## CoI3 [C2/m, no. 12], isolated sheet, 1-layer slab
PBEsol+DMFT results
computed band-gap energy: 0.72 eV